O2 on the SrO-terminated, hydroxylated tetragonal SrTiO3(001) surface (3.3 nm⁻² OH bridging two Sr atoms, 3.3 nm⁻² lattice OH), non-dissociative adsorption, θ = 0.83 nm⁻² by r2SCAN+rVV10 (remark: the real surface's reconstruction is left out; the surface is metastable, as it has a lower form) → length of the shortest adsorbate-to-surface O-Sr bond 3.09 angstrom, largest change in oxygen-oxygen bond length on adsorption 0.000 angstrom